Simulation summary

When ThCr2Si2-type SmNi2As2 is calculated with r²SCAN, the imaginary part of the interband dielectric function at 0.5 eV is 41, the imaginary part of the interband dielectric function at 0.75 eV is 39, the imaginary part of the interband dielectric function at 1 eV is 33, the imaginary part of the interband dielectric function at 1.25 eV is 22, the imaginary part of the interband dielectric function at 1.5 eV is 19 and the imaginary part of the interband dielectric function at 2 eV is 15.